{"formula": "IrLi8O6", "sg": "R-3, No. 148", "case": "pressure: 2.5 GPa", "xc": "SevenNet-l3i5 (machine-learned potential)", "volume [Å³/atom]": 8.5}
{"formula": "CHfN2Ti2", "sg": "Immm, No. 71", "case": "-1.6% isotropic strain within the (100) plane", "xc": "PBEsol", "volume [Å³/atom]": 10.1}
{"formula": "ordered Sc0.75Ga0.25N", "sg": "I4/mmm, No. 139", "xc": "r2SCAN", "volume [Å³/atom]": 11.0}
{"formula": "Mo2SSe3", "sg": "P-3m1", "xc": "GFN1-xTB (tight binding)", "remark": "doubtful: it relaxed to a cell whose proportions differ from the given one's by over 8%", "volume [Å³/atom]": 19.7}